Calculated properties

Compound  Symmetry  System  Method  Remark  Result
alpha-diplatinum silicide  -  (100) surface plane, 6.0 Å slab  DFT (PBE)  -  average nearest-neighbor distance ⟨dNN⟩ 2.441 Å; separation of the film's two opposite outermost atomic planes 3.932 Å; minimum nearest-neighbour distance 2.432 Å
trigonal Ge₂SbGaTe₅  P3m1  -  DFT-LDA  -  electronic DOS in a window of about ±0.4 eV centered on the Fermi energy 0.328 states/eV per atom
B20 iron monosilicide  -  -  MACE-MPA-0 (machine-learned potential)  -  volume 10.7 Å³ per atom
triclinic Bi₃Sb₃SeTe₈  P1  -  PBE+D3(BJ)  -  lattice parameter a 4.297 Å; unit-cell parameter b 10.34 Å; c-axis length 11.37 Å
TiPtSe₃Te  -  free-standing 2D crystal  WC  doubtful  E_vac − EF 4.56 eV
rhombohedral Ag₃AuS₂  R32  (0001) surface plane, 8.2 Å slab  LAK  doubtful: it includes the strain energy of another functional's geometry  surface energy σ 0.74 J m-2
monoclinic hafnium dioxide  -  (001) surface plane, 5.2 Å slab  DFT (PBE)  -  valence band maximum below the vacuum level 7.08 eV
monoclinic CdHgBr₄  C2/m  free-standing 2D crystal, thickness 1 layer  PET-OMAD-S+D3(BJ) (machine-learned potential)  -  cleaving energy 0.31 J m-2
Hf2TiC3  Cmmm  -  r2SCAN+rVV10  -  calculated bandgap energy 0.00 eV
zinc-blende SiGe  -  (110) surface plane, 3.9 Å thick hydrogen-passivated film  HSE06@PBE  -  valence band maximum below the vacuum level 5.38 eV
TiSiC2  R3m  (11-20) surface, 9.6 Å film  DFT (PBE)  -  surface energy σ 1.87 J m-2
trigonal WMoN₂  P3m1  (112̄0) surface plane, 7.3 Å slab  DFT (PBEsol)  -  E_vac − EF 4.25 eV
rhombohedral MgZn₃Sn₂Si₂O₁₂  R3  -  RPBE  doubtful  hole effective mass (harmonic mean over directions) 4.707 mₑ
rhombohedral MgCd₃ZnTe₅  R3m  -  SevenNet-0 (machine-learned potential)  -  modulus of rigidity (Hill average) 11.10 GPa; Hill Young's modulus EH 30.20 GPa; elastic stiffness constant C11 52.82 GPa; elastic stiffness constant C12 28.35 GPa; elastic stiffness constant C13 26.00 GPa; elastic stiffness constant C33 57.16 GPa
rutile SnO2  P42/mnm  (001) surface, 6.5 Å film  DFT (PBE)  -  surface energy σ 1.62 J m-2
C54 titanium disilicide  Fddd  (001) surface plane, 10.7 Å slab  DFT (PBE)  -  electronic DOS in a window of about ±0.2 eV centered on the Fermi energy 0.591 states/eV per atom
orthorhombic InGa₂P₂As  Imm2  (100) surface plane, 6.1 Å slab  BLYP  -  calculated bandgap energy 0.60 eV
rhombohedral Cd₂GeSiO₆  R3  -  DFT (PBEsol)  -  theoretical density 6.416 g/cm3; average nearest-neighbor distance ⟨dNN⟩ 1.897 Å; lattice parameter a 5.019 Å; c-axis length 15.01 Å; Cd–neighbour distance averaged over the 3 closest atoms 2.188 Å
TiAl  P-6m2  (11-20) surface, 10.1 Å film  r2SCAN meta-GGA  -  electronic DOS in a window of about ±0.2 eV centered on the Fermi energy 0.697 states/eV per atom
orthorhombic Ga₃P₂As  Imm2  (010) surface plane, 17.8 Å slab  RPBE  doubtful: it includes the strain energy of another functional's geometry  surface energy σ 0.62 J m-2
trigonal InGa₃As₄  P3m1  -  r2SCAN meta-GGA  -  volume 24.2 Å³ per atom
orthorhombic HfTa₂Nb₂C₅  Imm2  (010) surface plane, 6.7 Å slab  DFT (PBEsol)  doubtful: the k-mesh, or the interpolation on it, may be too coarse  electronic DOS in a window of about ±0.2 eV centered on the Fermi energy 0.308 states/eV per atom
Ga3PAsSb  Imm2  (100) surface, 4.0 Å film  DFT-LDA  -  electron affinity χ 4.06 eV
monoclinic Fe₂GeSi  P2₁  -  DFT (PBEsol)  -  minimum nearest-neighbour distance 2.291 Å